{"formula": "C₇NNb₂Ti₈", "sg": "Pm", "case": "middle pair", "xc": "r2SCAN meta-GGA", "shortest distance between the two N atoms [Å]": 4.286}